r2SCAN predicts that FeCo6Ge3 [No. 11] has a density of 8.89 g/cm³, an energy above competing phases of 123 meV/atom, a cohesive energy of 4.47 eV/atom and a states at Fermi level of 0.39 per eV per atom.

r2SCAN predicts that Cu3GaS4 [I-42m] has a density of 4.50 g/cm³, an energy above competing phases of 0 meV/atom, a cohesive energy of 3.80 eV/atom and a states at Fermi level of 0.73 per eV per atom.

r2SCAN predicts that Ca5Ga6O14 [No. 9] has a density of 4.45 g/cm³, an energy above competing phases of 104 meV/atom and a cohesive energy of 5.18 eV/atom.

r2SCAN predicts that WCo5NiAl [P4/mmm] has a density of 10.21 g/cm³, an energy above competing phases of 119 meV/atom, a cohesive energy of 5.03 eV/atom and a states at Fermi level of 0.50 per eV per atom.

r2SCAN predicts that Be2GaPN4 [No. 82] has a density of 4.21 g/cm³, an energy above competing phases of 23 meV/atom and a cohesive energy of 5.12 eV/atom.

r2SCAN predicts that Ni3Sn [No. 59] has a density of 9.76 g/cm³, an energy above competing phases of 14 meV/atom, a cohesive energy of 4.43 eV/atom and a states at Fermi level of 0.57 per eV per atom.

r2SCAN predicts that ScCo3Al6Si2 [P6/mmm] has a density of 4.39 g/cm³, an energy above competing phases of 284 meV/atom, a cohesive energy of 4.30 eV/atom and a states at Fermi level of 0.36 per eV per atom.

r2SCAN+rVV10 predicts that Y2Pd2O7 [No. 227] has a density of 6.45 g/cm³, an energy above competing phases of -116 meV/atom and a cohesive energy of 5.62 eV/atom.

r2SCAN predicts that Ag11CuV12F72 [No. 10] has a density of 3.76 g/cm³, an energy above competing phases of 15 meV/atom and a cohesive energy of 4.16 eV/atom.

r2SCAN gives Pb12Ti11TcO35Cl [No. 99] a density of 7.36 g/cm³, an energy above competing phases of 40 meV/atom, a cohesive energy of 5.62 eV/atom and a states at Fermi level of 0.00 per eV per atom.

revTPSS gives NbMo3B5 [No. 63] a density of 8.15 g/cm³ and a states at Fermi level of 0.31 per eV per atom.

r2SCAN+rVV10 predicts that BaSrPdTiO6 [No. 216] has a density of 6.41 g/cm³, an energy above competing phases of 40 meV/atom and a cohesive energy of 5.65 eV/atom.